DFT results

triclinic FrSbO5H4 (P-1) | HSE | theoretical band gap: 5.25 eV
tetragonal MgAgSrF6 (P42nm) | r²SCAN | theoretical band gap: 0.77 eV
monoclinic Pu2MgRb2Se6 (C2/m) | HSE | theoretical band gap: 1.32 eV
monoclinic CrMnTlO6 (C2) | r2SCAN+U | theoretical band gap: 0.09 eV
orthorhombic PbKCl3 (Cmcm) | HSE | theoretical band gap: 4.20 eV
monoclinic LiFeS2O8 (P21) | r2SCAN+U | theoretical band gap: 2.41 eV
NaAuP2 (C2/c) | HSE | theoretical band gap: 0.57 eV
trigonal SrGeSeO6 (P312) | HSE | theoretical band gap: 4.77 eV